Computed values

- magnesium aluminate (MgAl$_2$O$_4$) (#227), spinel structure, in shear on (111) along [11-2], other stresses relaxed: r2SCAN meta-GGA (remark: past the first instability in r2SCAN) length of the most stretched Mg–O bond at 35% shear strain 2.073 Å, length of the most stretched Mg–O bond at 38.5% shear strain 2.112 Å, length of the most stretched Mg–O bond at 42% shear strain 2.156 Å, length of the most stretched Mg–O bond at 45.5% shear strain 2.208 Å, length of the most stretched Mg–O bond at 49% shear strain 2.305 Å, length of the most stretched Mg–O bond at 50.7% shear strain 2.369 Å